Within WC, α-niobium hemicarbide (space group No. 62) (-0.8% uniaxial deformation along [010]) is found to have a N(E) within ~0.4 eV of E_F of 0.431 states/eV per atom.